Relaxed structures from a DFT study of interstitial Co at the 30° Shockley partial in Ge (Fd-3m)

They can include metastable forms and reference structures, such as a clean host or a free molecule. Learned potentials proposed many of the starting structures, and made any amorphous part.

The defect in the dipole's cell (CoGe576, net moment 1 μB), relaxed in r2SCAN:
577
Lattice="21.4749 -19.7064 0.976 20.3655 19.7064 -0.8394 0 0 16.0607" pbc="T T T"
Ge 12.51 9.426 -0.346
Ge 28.774 10.248 -0.278
Ge 17.222 6.149 -0.169
Ge 26.498 6.958 -0.189
Ge 19.522 9.422 -0.156
Ge 26.473 9.409 -0.2
Ge 14.847 10.245 -0.223
Ge 21.843 10.236 -0.151
Ge 14.869 12.719 -0.205
Ge 21.946 2.862 -0.056
Ge 17.278 3.689 -0.098
Ge 24.25 3.683 -0.082
Ge 24.191 6.139 -0.139
Ge 19.545 6.962 -0.14
Ge 21.848 12.696 -0.12
Ge 17.21 13.529 -0.131
Ge 24.164 13.514 -0.147
Ge 24.202 15.972 -0.078
Ge 17.264 15.994 -0.046
Ge 19.609 16.813 -0.028
Ge 19.748 -0.414 0.084
Ge 15.198 0.406 0.071
Ge 22.049 0.405 0.061
Ge 12.933 -0.428 0.153
Ge 12.968 -2.9 0.287
Ge 26.893 -2.866 0.26
Ge 31.63 -3.675 0.439
Ge 10.746 -6.302 0.462
Ge 31.625 -6.146 0.514
Ge 10.739 -3.895 0.459
Ge 8.409 -7.026 0.584
Ge 6.139 -2.895 0.7
Ge 33.964 -2.83 0.738
Ge 6.203 -0.409 0.875
Ge 3.946 0.43 0.977
Ge 41.285 -0.421 1.119
Ge 38.997 0.417 1.192
Ge 4.232 2.888 1.206
Ge 6.601 3.689 1.281
Ge 6.648 6.157 1.368
Co 34.427 -0.55 1.522
Ge 34.576 3.763 1.528
Ge 34.587 6.2 1.553
Ge 8.997 6.943 1.577
Ge 11.347 10.276 1.634
Ge 13.71 6.14 1.741
Ge 29.967 6.998 1.676
Ge 29.946 9.44 1.696
Ge 9.599 -0.652 1.792
Ge 11.434 2.812 1.751
Ge 32.297 2.908 1.752
Ge 13.754 3.673 1.828
Ge 27.673 6.147 1.805
Ge 16.038 6.964 1.821
Ge 16.024 9.43 1.796
Ge 18.354 10.244 1.847
Ge 25.313 10.226 1.816
Ge 25.311 12.678 1.841
Ge 18.459 2.865 1.934
Ge 25.426 2.864 1.925
Ge 20.772 3.682 1.939
Ge 27.723 3.691 1.861
Ge 20.713 6.14 1.878
Ge 23.027 6.955 1.868
Ge 23.001 9.411 1.853
Ge 18.367 12.707 1.878
Ge 20.695 13.522 1.896
Ge 30.175 -0.357 2.039
Ge 25.564 0.407 2.016
Ge 20.746 15.983 1.973
Ge 23.07 16.808 1.952
Ge 16.286 -0.418 2.132
Ge 23.26 -0.416 2.057
Ge 11.747 0.385 2.133
Ge 18.587 0.41 2.088
Ge 18.763 -16.813 2.204
Ge 21.084 -15.984 2.179
Ge 21.07 -3.687 2.207
Ge 16.421 -2.875 2.224
Ge 23.383 -2.871 2.209
Ge 21.14 -13.523 2.255
Ge 16.526 -12.686 2.316
Ge 23.465 -12.707 2.266
Ge 16.527 -10.236 2.338
Ge 23.481 -10.244 2.298
Ge 18.838 -9.417 2.297
Ge 25.81 -9.431 2.342
Ge 18.814 -6.962 2.281
Ge 25.799 -6.966 2.32
Ge 14.172 -6.165 2.349
Ge 21.127 -6.144 2.267
Ge 14.127 -3.71 2.292
Ge 28.094 -3.677 2.31
Ge 28.126 -6.145 2.397
Ge 9.58 -3.009 2.432
Ge 30.411 -2.807 2.372
Ge 32.43 0.534 2.422
Ge 30.491 -10.276 2.505
Ge 11.897 -9.463 2.461
Ge 11.881 -7.023 2.481
Ge 32.835 -6.943 2.558
Ge 7.253 -6.218 2.609
Ge 35.169 -6.095 2.741
Ge 7.275 -3.779 2.652
Ge 35.21 -3.589 2.809
Ge 7.577 0.377 2.8
Ge 37.594 -2.841 2.937
Ge 2.831 -0.425 2.977
Ge 0.548 0.42 3.043
Ge 37.837 -0.379 3.191
Ge 35.577 0.519 3.259
Ge 7.801 2.825 3.27
Ge 35.726 2.948 3.511
Ge 10.176 6.084 3.62
Ge 33.433 7.01 3.578
Ge 10.172 3.587 3.683
Ge 31.117 3.859 3.686
Ge 31.102 6.269 3.694
Ge 12.511 6.943 3.72
Ge 12.513 9.429 3.67
Ge 28.79 10.234 3.732
Ge 17.216 6.144 3.846
Ge 26.509 6.964 3.819
Ge 26.479 9.416 3.812
Ge 14.843 10.268 3.78
Ge 14.856 12.752 3.793
Ge 14.949 2.856 3.88
Ge 28.881 2.884 3.871
Ge 17.271 3.682 3.919
Ge 24.258 3.682 3.929
Ge 24.202 6.139 3.872
Ge 19.539 6.959 3.875
Ge 19.521 9.42 3.856
Ge 21.843 10.237 3.862
Ge 21.855 12.698 3.891
Ge 17.203 13.539 3.882
Ge 24.175 13.515 3.865
Ge 24.223 15.975 3.93
Ge 28.928 0.414 3.998
Ge 21.953 2.863 3.956
Ge 17.256 16.004 3.964
Ge 19.599 16.816 3.995
Ge 19.796 -0.412 4.084
Ge 26.657 -0.414 4.076
Ge 15.073 0.403 4.119
Ge 22.096 0.408 4.06
Ge 22.22 -16.814 4.179
Ge 17.657 -15.95 4.243
Ge 24.559 -15.985 4.198
Ge 17.594 -3.694 4.232
Ge 24.564 -3.691 4.241
Ge 19.897 -2.869 4.202
Ge 12.766 -0.454 4.231
Ge 17.685 -13.502 4.305
Ge 24.622 -13.523 4.278
Ge 19.996 -12.687 4.273
Ge 26.961 -12.711 4.34
Ge 20 -10.232 4.302
Ge 22.318 -9.419 4.302
Ge 15.345 -6.971 4.344
Ge 22.296 -6.961 4.285
Ge 17.651 -6.148 4.289
Ge 24.616 -6.15 4.311
Ge 12.97 -2.902 4.308
Ge 26.88 -2.864 4.276
Ge 13.068 -10.265 4.439
Ge 26.987 -10.241 4.364
Ge 15.367 -9.422 4.356
Ge 29.337 -6.941 4.431
Ge 29.326 -9.426 4.483
Ge 10.699 -6.174 4.485
Ge 31.674 -6.077 4.526
Ge 10.681 -3.71 4.49
Ge 31.689 -3.579 4.451
Ge 8.406 -7.024 4.598
Ge 6.183 -2.925 4.705
Ge 6.401 -0.458 4.822
Ge 34.076 -2.801 4.855
Ge 4.1 0.409 4.941
Ge 32.329 0.627 5.007
Ge 41.228 -0.419 5.173
Ge 38.943 0.428 5.249
Ge 4.256 2.879 5.209
Ge 34.497 -0.379 5.28
Ge 6.617 3.681 5.276
Ge 6.658 6.152 5.372
Ge 34.584 3.804 5.516
Ge 32.293 2.993 5.617
Ge 34.589 6.233 5.573
Ge 9.003 6.943 5.586
Ge 11.345 10.28 5.647
Ge 29.958 7.011 5.736
Ge 29.944 9.449 5.736
Ge 11.403 2.794 5.78
Ge 13.737 3.655 5.848
Ge 13.7 6.127 5.759
Ge 27.664 6.156 5.827
Ge 16.03 6.961 5.832
Ge 16.02 9.432 5.8
Ge 25.313 10.223 5.83
Ge 30.263 -0.365 5.946
Ge 18.464 2.865 5.944
Ge 25.417 2.867 5.948
Ge 20.775 3.683 5.95
Ge 27.71 3.702 5.87
Ge 20.715 6.14 5.888
Ge 23.029 6.955 5.877
Ge 23 9.41 5.866
Ge 18.353 10.24 5.858
Ge 18.37 12.705 5.883
Ge 25.306 12.674 5.861
Ge 20.7 13.521 5.905
Ge 20.758 15.981 5.979
Ge 23.085 16.809 5.959
Ge 16.324 -0.419 6.096
Ge 23.228 -0.416 6.104
Ge 18.614 0.41 6.069
Ge 25.519 0.411 6.076
Ge 18.762 -16.808 6.236
Ge 21.084 -15.979 6.205
Ge 21.066 -3.687 6.225
Ge 16.425 -2.876 6.23
Ge 23.378 -2.871 6.227
Ge 21.138 -13.519 6.274
Ge 16.534 -12.677 6.327
Ge 23.463 -12.698 6.286
Ge 23.484 -10.236 6.314
Ge 18.839 -9.413 6.314
Ge 18.812 -6.96 6.302
Ge 25.807 -6.957 6.334
Ge 21.124 -6.144 6.286
Ge 14.133 -3.713 6.312
Ge 28.105 -3.66 6.321
Ge 11.574 0.358 6.255
Ge 16.528 -10.229 6.355
Ge 11.897 -9.463 6.45
Ge 25.814 -9.422 6.359
Ge 11.885 -7.026 6.445
Ge 14.177 -6.167 6.356
Ge 28.138 -6.131 6.408
Ge 30.438 -2.802 6.387
Ge 30.494 -10.276 6.519
Ge 32.836 -6.938 6.578
Ge 7.247 -6.225 6.63
Ge 9.547 -3 6.582
Ge 7.252 -3.787 6.702
Ge 35.179 -6.141 6.788
Ge 35.221 -3.669 6.873
Ge 2.901 -0.423 6.934
Ge 7.392 0.414 6.925
Ge 37.583 -2.871 6.965
Ge 0.616 0.42 7.011
Ge 37.753 -0.403 7.246
Ge 9.529 -0.647 7.255
Ge 7.764 2.847 7.304
Ge 35.453 0.456 7.391
Ge 35.66 2.921 7.5
Ge 10.166 6.087 7.639
Ge 33.43 7.024 7.6
Ge 10.153 3.592 7.705
Ge 31.157 3.714 7.697
Ge 31.136 6.173 7.704
Ge 12.505 6.941 7.735
Ge 12.512 9.426 7.682
Ge 28.773 10.249 7.75
Ge 26.496 6.962 7.839
Ge 26.472 9.412 7.829
Ge 14.851 10.241 7.8
Ge 14.876 12.712 7.818
Ge 14.964 2.854 7.891
Ge 28.872 2.895 7.876
Ge 17.279 3.689 7.928
Ge 24.247 3.686 7.947
Ge 17.223 6.149 7.855
Ge 24.189 6.141 7.89
Ge 19.545 6.962 7.888
Ge 19.522 9.422 7.87
Ge 21.844 10.235 7.878
Ge 21.848 12.695 7.908
Ge 17.216 13.522 7.895
Ge 24.165 13.513 7.882
Ge 29.064 0.445 7.958
Ge 21.943 2.863 7.973
Ge 17.277 15.985 7.976
Ge 24.203 15.971 7.952
Ge 19.618 16.811 8.002
Ge 19.745 -0.413 8.113
Ge 26.759 -0.408 8.06
Ge 15.199 0.405 8.1
Ge 22.044 0.407 8.088
Ge 22.24 -16.814 8.189
Ge 24.576 -15.987 8.203
Ge 17.585 -3.69 8.249
Ge 19.887 -2.868 8.219
Ge 12.934 -0.429 8.182
Ge 17.617 -15.976 8.26
Ge 17.664 -13.518 8.323
Ge 24.629 -13.525 8.286
Ge 19.982 -12.7 8.29
Ge 19.996 -10.241 8.317
Ge 22.316 -9.422 8.318
Ge 22.299 -6.962 8.299
Ge 17.639 -6.146 8.307
Ge 24.622 -6.146 8.324
Ge 24.568 -3.685 8.253
Ge 12.969 -2.9 8.317
Ge 26.891 -2.861 8.29
Ge 26.968 -12.72 8.35
Ge 26.989 -10.248 8.377
Ge 15.361 -9.425 8.373
Ge 15.333 -6.974 8.363
Ge 29.328 -6.945 8.448
Ge 13.049 -10.238 8.46
Ge 29.325 -9.43 8.497
Ge 10.747 -6.303 8.493
Ge 31.663 -6.087 8.548
Ge 10.739 -3.896 8.489
Ge 31.665 -3.59 8.485
Ge 8.409 -7.025 8.613
Ge 6.14 -2.897 8.73
Ge 34.039 -2.828 8.886
Ge 6.204 -0.411 8.906
Ge 3.948 0.429 9.008
Ge 41.299 -0.423 9.145
Ge 39.016 0.419 9.212
Ge 4.235 2.887 9.237
Ge 6.603 3.688 9.311
Ge 34.269 -0.387 9.389
Ge 6.648 6.156 9.398
Ge 34.568 3.77 9.549
Ge 34.585 6.209 9.585
Ge 8.997 6.941 9.606
Ge 32.259 3.009 9.748
Ge 29.959 7.012 9.712
Ge 29.943 9.45 9.731
Ge 11.345 10.269 9.661
Ge 9.599 -0.653 9.823
Ge 11.434 2.81 9.78
Ge 13.711 6.136 9.769
Ge 27.667 6.157 9.836
Ge 16.04 6.957 9.847
Ge 16.028 9.419 9.82
Ge 25.313 10.226 9.847
Ge 13.754 3.671 9.857
Ge 27.713 3.704 9.892
Ge 20.712 6.141 9.908
Ge 23.027 6.956 9.899
Ge 23 9.411 9.884
Ge 18.356 10.238 9.875
Ge 18.371 12.701 9.906
Ge 25.311 12.677 9.872
Ge 20.697 13.519 9.926
Ge 30.091 -0.385 10.048
Ge 25.545 0.411 10.045
Ge 18.458 2.867 9.964
Ge 25.419 2.868 9.955
Ge 20.772 3.683 9.97
Ge 20.748 15.979 10.005
Ge 23.072 16.806 9.984
Ge 23.247 -0.414 10.087
Ge 18.587 0.412 10.119
Ge 18.767 -16.814 10.237
Ge 21.088 -15.985 10.21
Ge 21.065 -3.688 10.236
Ge 23.377 -2.87 10.237
Ge 16.287 -0.417 10.162
Ge 11.748 0.384 10.163
Ge 21.14 -13.525 10.285
Ge 16.527 -12.685 10.348
Ge 23.465 -12.707 10.297
Ge 23.482 -10.245 10.328
Ge 18.837 -9.418 10.327
Ge 18.812 -6.963 10.311
Ge 25.799 -6.966 10.349
Ge 21.125 -6.145 10.297
Ge 14.127 -3.709 10.323
Ge 28.084 -3.677 10.341
Ge 16.421 -2.874 10.255
Ge 16.525 -10.235 10.37
Ge 25.81 -9.431 10.372
Ge 14.172 -6.163 10.38
Ge 28.127 -6.144 10.428
Ge 30.405 -2.815 10.42
Ge 32.248 0.652 10.362
Ge 30.492 -10.279 10.535
Ge 11.896 -9.459 10.499
Ge 11.88 -7.02 10.516
Ge 9.58 -3.01 10.463
Ge 32.84 -6.951 10.59
Ge 7.254 -6.221 10.641
Ge 7.276 -3.781 10.684
Ge 35.189 -6.164 10.792
Ge 7.577 0.375 10.831
Ge 35.233 -3.696 10.873
Ge 37.602 -2.896 10.968
Ge 2.832 -0.427 11.008
Ge 0.549 0.416 11.074
Ge 37.891 -0.438 11.207
Ge 35.631 0.393 11.319
Ge 7.8 2.822 11.301
Ge 35.697 2.878 11.504
Ge 10.174 6.078 11.649
Ge 33.435 7.002 11.617
Ge 10.171 3.583 11.713
Ge 31.106 3.875 11.734
Ge 31.096 6.282 11.73
Ge 12.509 6.934 11.748
Ge 12.512 9.417 11.698
Ge 26.477 9.418 11.845
Ge 14.851 10.229 11.813
Ge 28.79 10.232 11.771
Ge 14.87 12.695 11.832
Ge 14.949 2.856 11.911
Ge 28.87 2.89 11.895
Ge 17.216 6.144 11.877
Ge 24.201 6.14 11.905
Ge 19.539 6.959 11.907
Ge 26.508 6.966 11.855
Ge 19.521 9.42 11.889
Ge 21.843 10.236 11.894
Ge 21.855 12.696 11.923
Ge 17.206 13.515 11.916
Ge 24.175 13.514 11.897
Ge 28.902 0.422 12.029
Ge 21.953 2.865 11.988
Ge 17.271 3.682 11.95
Ge 24.258 3.683 11.964
Ge 17.257 15.977 12.006
Ge 24.223 15.974 11.963
Ge 19.596 16.807 12.026
Ge 19.794 -0.411 12.117
Ge 26.638 -0.413 12.101
Ge 22.094 0.408 12.095
Ge 22.22 -16.817 12.211
Ge 24.559 -15.988 12.228
Ge 19.896 -2.868 12.233
Ge 15.074 0.403 12.15
Ge 17.633 -15.985 12.269
Ge 17.67 -13.526 12.335
Ge 24.619 -13.526 12.308
Ge 19.985 -12.703 12.302
Ge 19.992 -10.244 12.331
Ge 22.312 -9.427 12.331
Ge 22.291 -6.967 12.314
Ge 24.611 -6.154 12.339
Ge 17.65 -6.149 12.32
Ge 17.593 -3.694 12.263
Ge 24.554 -3.694 12.268
Ge 12.97 -2.901 12.34
Ge 26.866 -2.863 12.304
Ge 12.766 -0.454 12.262
Ge 26.959 -12.716 12.37
Ge 26.984 -10.245 12.394
Ge 15.367 -9.423 12.388
Ge 15.344 -6.972 12.376
Ge 13.069 -10.271 12.473
Ge 29.323 -9.434 12.512
Ge 29.331 -6.95 12.461
Ge 10.698 -6.172 12.518
Ge 10.681 -3.709 12.522
Ge 31.683 -3.602 12.492
Ge 8.405 -7.025 12.633
Ge 31.669 -6.097 12.557
Ge 6.183 -2.926 12.736
Ge 34.073 -2.848 12.875
Ge 6.4 -0.459 12.853
Ge 32.328 0.612 12.912
Ge 4.097 0.407 12.973
Ge 41.222 -0.426 13.204
Ge 4.254 2.876 13.24
Ge 34.485 -0.425 13.339
Ge 38.934 0.413 13.284
Ge 6.614 3.677 13.306
Ge 6.655 6.147 13.402
Ge 34.593 3.744 13.548
Ge 32.294 2.959 13.638
Ge 34.595 6.189 13.599
Ge 9 6.935 13.615
Ge 11.34 10.261 13.674
Ge 11.403 2.794 13.811
Ge 13.699 6.126 13.791
Ge 29.964 7 13.784
Ge 16.021 9.423 13.842
Ge 29.947 9.441 13.775
Ge 30.278 -0.374 13.947
Ge 13.736 3.654 13.879
Ge 27.717 3.7 13.907
Ge 20.715 6.141 13.921
Ge 27.666 6.154 13.86
Ge 16.031 6.956 13.869
Ge 23.028 6.955 13.911
Ge 22.999 9.41 13.898
Ge 18.353 10.237 13.893
Ge 25.312 10.223 13.864
Ge 18.371 12.701 13.923
Ge 25.305 12.673 13.894
Ge 20.7 13.518 13.938
Ge 18.463 2.867 13.977
Ge 25.422 2.866 13.981
Ge 20.775 3.683 13.983
Ge 20.755 15.979 14.013
Ge 23.081 16.809 13.99
Ge 16.324 -0.419 14.128
Ge 23.23 -0.416 14.137
Ge 18.614 0.411 14.102
Ge 25.524 0.409 14.114
Ge 21.074 -15.987 14.232
Ge 18.75 -16.819 14.265
Ge 21.132 -13.526 14.304
Ge 23.458 -12.705 14.315
Ge 23.479 -10.242 14.343
Ge 18.836 -9.42 14.344
Ge 18.81 -6.964 14.331
Ge 21.123 -6.147 14.316
Ge 14.133 -3.713 14.343
Ge 21.065 -3.689 14.255
Ge 28.09 -3.666 14.342
Ge 16.425 -2.876 14.262
Ge 23.376 -2.872 14.259
Ge 11.573 0.359 14.286
Ge 16.53 -12.69 14.357
Ge 16.526 -10.238 14.384
Ge 25.809 -9.429 14.388
Ge 25.8 -6.963 14.362
Ge 14.177 -6.168 14.387
Ge 28.129 -6.139 14.435
Ge 30.424 -2.824 14.419
Ge 30.488 -10.288 14.548
Ge 11.897 -9.466 14.481
Ge 11.885 -7.028 14.476
Ge 32.826 -6.965 14.608
Ge 9.547 -2.998 14.613
Ge 7.246 -6.224 14.663
Ge 7.252 -3.787 14.733
Ge 35.179 -6.193 14.803
Ge 35.204 -3.741 14.883
Ge 37.56 -2.902 14.993
Ge 2.894 -0.423 14.966
Ge 0.605 0.416 15.045
Ge 7.391 0.414 14.955
Ge 9.528 -0.646 15.286
Ge 37.744 -0.435 15.275
Ge 7.764 2.847 15.335
Ge 35.659 2.865 15.547
Ge 35.437 0.382 15.583
Ge 33.438 7.005 15.625
Ge 10.153 3.593 15.736
Ge 10.165 6.087 15.67
Ge 31.153 6.13 15.741
Ge 31.19 3.656 15.755
Ge 12.504 6.941 15.767
Ge 14.964 2.856 15.923
Ge 28.886 2.879 15.908
Ge 32.886 -0.525 15.971
Ge 29.101 0.432 15.997
Ge 26.783 -0.411 16.091
Ge 22.231 -16.818 16.218
Ge 24.568 -15.993 16.231
Ge 17.602 -15.988 16.29
Ge 24.622 -13.532 16.316
Ge 19.978 -12.705 16.32
Ge 19.995 -10.244 16.347
Ge 22.314 -9.425 16.348
Ge 22.299 -6.964 16.33
Ge 17.639 -6.149 16.337
Ge 17.585 -3.691 16.279
Ge 24.57 -3.687 16.284
Ge 19.889 -2.87 16.25
Ge 17.661 -13.528 16.354
Ge 26.96 -12.731 16.38
Ge 26.976 -10.263 16.407
Ge 15.361 -9.43 16.402
Ge 15.333 -6.978 16.393
Ge 24.621 -6.148 16.355
Ge 13.051 -10.253 16.484
Ge 29.309 -9.454 16.526
Ge 29.301 -6.98 16.475
